At the r²SCAN level, Ga₈As₇P in P3m1 shows a calculated bandgap energy of 1.0 eV.
According to rev-vdW-DF2, InBNAs in P3m1 (at 1 GPa) has a length of lattice vector a of 2.963 Å, a cell length c of 15.37 Å, a density ρ of 6.097 g/cm^3, a mean distance to the closest neighbouring atom of 2.112 Å, a shortest As–neighbor distance in the first coordination shell of 1.993 Å and a first-shell As bond distance (max.) of 2.072 Å.
At the GGA-PBEsol level, SnHfCd₂O₆ in P4/m shows an effective mass of electrons of 0.22 m0.
At the GGA-PBEsol level, RuGe in Pm-3m (-1.2% uniaxial strain along [001]) shows a mean atomic volume of 13 A^3/atom.
According to optB88-vdW, TaW₃Si₅ in Cm has a DOS within ~0.2 eV of E_F of 0.374 states/eV per atom.
At the r²SCAN level, a 2D sheet of CoO₂ (remark: doubtful: the run may have ended in a false, metastable or unconverged electronic or spin state) shows a calculated bandgap energy of 0.0 eV.
According to WC, Hg2SeTe in P-4m2 (+3.6% shear strain between [110] and [001]) has a total energy per atom referenced to zero strain of 2.253 meV/atom and a shear stress component of 0.651 GPa.
According to GGA-PBEsol, GeTiO₃ in R-3 has a lowest zone-centre optic mode frequency (negative when imaginary) of 99.02 1/cm, a direction-averaged optical dielectric constant of 6.150 and a n_∞ (orientational average) of 2.480.
At the HSE level, SnSi₃O₈ in P3 shows a calculated bandgap energy of 5.2 eV.
According to GGA-PBEsol, Zn₂CdMg₃O₆ in P3m1 has a length of lattice vector a of 3.044 Å, a cell length c of 15.03 Å, a density ρ of 5.676 g/cm^3, a mean distance to the closest neighbouring atom of 2.135 Å, a shortest Cd–neighbor distance in the first coordination shell of 2.313 Å and a first-shell Cd bond distance (max.) of 2.317 Å.
At the RPBE level, a 2D sheet of ZnCd₃Cl₈ shows an ionization potential of 7.7 eV.
According to GGA-PBEsol, Sr2HfZrO6 in P4mm has a heat of formation of -3.4 eV/atom.
At the GGA-PBEsol level, Ba2TiPbO6 in Amm2 (+4.5% shear strain between [001] and [010]) shows a mean distance to the closest neighbouring atom of 2.121 Å, a shortest Pb–neighbor distance in the first coordination shell of 2.061 Å and a first-shell Pb bond distance (max.) of 2.183 Å.
At the HSE level, InScYN₃ in P3m1 shows a calculated bandgap energy of 2.3 eV.
At the AM05 level, AgZr₃ in Pm-3m ((001) in-plane biaxial strain of -1.5%) (remark: without LO-TO splitting) shows a highest Γ-point phonon frequency of 204 1/cm.
According to PBE+D3(BJ), ZnGeO₃ in C2/c (uniaxial strain ε = +1.2% along [001]) has a calculated bandgap energy of 2.1 eV.
According to GW (G₀W₀@PBE), 2H-AlCuO₂ in P6₃/mmc has a calculated minimum direct band gap of 3.735 eV.
According to PBE+D3(BJ), In₄P₃Cl₃ in P-1 has a mean atomic volume of 25 A^3/atom.
At the GGA-PBEsol level, HfSiC₂ in R3m shows a calculated minimum direct band gap of 1.198 eV.
According to MACE-MPA-0 (machine-learned potential), B₂CoNi in P4/mmm has a VRH shear modulus G of 133.0 GPa, a Young's modulus (Voigt–Reuss–Hill average) of 355.7 GPa, a stiffness matrix element C11 of 531.9 GPa, a stiffness matrix element C12 of 274.7 GPa, a stiffness matrix element C13 of 281.4 GPa and a stiffness matrix element C33 of 536.6 GPa.
According to PBE+D3(BJ), GaInSSe in P-6m2 (under uniaxial strain of -3% in the [0001] direction, other dimensions fixed) has a lowest zone-centre optic mode frequency (negative when imaginary) of 27.06 1/cm.
According to PBE+D3(BJ), VSe₂ in P-3m1 has a magnetization M of 0.0 μB per atom.
At the GGA-PBEsol level, SnGe2Si3N8 in Pm shows a mean atomic volume of 12 A^3/atom.
According to LDA, SnZrTe₄ in P3m1 has a calculated bandgap energy of 0.0 eV.